Computed values

Mg3HgSe4 (P-43m), As substituting for Se, 1 in 16; MACE-MPA-0 (machine-learned potential); substitutional energy: 1.78 eV
InAsO4 (Cmcm), tin incorporated on the indium sublattice (SnIn), 1 in 8; MACE-MPA-0 (machine-learned potential); substitutional energy: 0.06 eV
InGaSb2 (Pm), S substituting for Sb (site 5 of 6), 1 in 12; PET-OMat-S+D3(BJ) (machine-learned potential); substitutional energy: -0.82 eV
Cu4NiSi2S7 (P1), germanium incorporated on the silicon sublattice (GeSi), 1 in 4; GGA-PBEsol; substitutional energy: 0.78 eV
Hf2Ta3Ge4 (P21/c), antimony incorporated on the germanium sublattice (SbGe) (next to 1 Ge, 4 Hf and 4 Ta), 1 in 16; GGA-PBEsol; substitutional energy: 1.47 eV
cubic Mg2Si, zirconium incorporated on the magnesium sublattice (ZrMg), 1 in 32; LAK (remark: doubtful: it includes the strain energy of another functional's geometry); substitutional energy: 0.56 eV
Zn7S4Se3 (Cm), aluminum incorporated on the zinc sublattice (AlZn) (site 4 of 7), 1 in 14; OFR2 (remark: doubtful: it includes the strain energy of another functional's geometry); substitutional energy: 1.23 eV
AlBAs2 (P-4m2), phosphorus incorporated on the arsenic sublattice (PAs) (next to 2 Al and 2 B), 1 in 16; PBEsol+D3(BJ) (remark: doubtful: it includes the strain energy of another functional's geometry); substitutional energy: -0.42 eV
β-GaSe (P63/mmc), C substituting for Se, 1 in 16; rVV10; substitutional energy: 3.88 eV
Mn2HfWO8 (Cmmm), sulfur incorporated on the oxygen sublattice (SO) (next to 2 Mn and 1 W), 1 in 16; optB88-vdW (remark: not the ground state; doubtful: it includes the strain energy of another functional's geometry); substitutional energy: 3.47 eV
TiNi2Te3 (P21/m), Nb substituting for Ti, 1 in 4; r²SCAN+rVV10+SOC (remark: doubtful: it includes the strain energy of another functional's geometry); substitutional energy: 0.59 eV
MgB7 (C2/m), phosphorus incorporated on the boron sublattice (PB) (site 1 of 5), 1 in 56; TM (remark: doubtful: it includes the strain energy of another functional's geometry); substitutional energy: 3.25 eV
TiCoSi4 (R-3m), Al substituting for Si (6-fold site), 1 in 16; GGA-PBEsol; substitutional energy: 0.21 eV
Cu3Au-type Pt3Sn, silver incorporated on the tin sublattice (AgSn), 1 in 8; HSE; substitutional energy: 2.18 eV
Ca2Pd3Al4Ge (P-4m2), yttrium incorporated on the calcium sublattice (YCa), 1 in 8; GGA-PBEsol; substitutional energy: -0.55 eV
Sr2CaPt4Ga3 (C222), gold incorporated on the platinum sublattice (AuPt) (site 3 of 3), 1 in 12; GGA-PBEsol; substitutional energy: 0.36 eV
Ba2PtCuZn6 (R-3m), gallium incorporated on the zinc sublattice (GaZn), 1 in 18; SevenNet-0 (machine-learned potential); substitutional energy: -0.33 eV
Ca₅Ir₃O₁₂ (P6̄2m), bismuth incorporated on the iridium sublattice, substituted fraction x = 1/6; PET-OMAD-S (machine-learned potential); substitutional energy: -0.47 eV
Y2Au4ZnGa3 (C222), palladium incorporated on the gold sublattice (PdAu) (site 2 of 3), 1 in 12; optPBE-vdW (remark: doubtful: it includes the strain energy of another functional's geometry); substitutional energy: -0.53 eV
full-Heusler MnCo2Si, lithium incorporated on the cobalt sublattice (LiCo), 1 in 16; GGA-PBEsol; substitutional energy: 0.78 eV
PtPd9Sn2 (P4/mmm), antimony incorporated on the tin sublattice (SbSn), 1 in 8; r²SCAN; substitutional energy: 0.39 eV
Cu2HgSnSSe3 (Cm), Ge substituting for Sn, 1 in 4; GGA-PBEsol; substitutional energy: 0.21 eV
Sn3Se4, Ga substituting for Sn (site 1 of 2) in a sheet, 1 in 12; r²SCAN (remark: doubtful: the cells may differ in a second way, such as a distortion that only some of them made, so their differences needn't come from the stated change); substitutional energy: -0.50 eV
ZrGeSSe3 (Cmc21), Sc substituting for Zr, 1 in 6; TM (remark: doubtful: it includes the strain energy of another functional's geometry); substitutional energy: 0.44 eV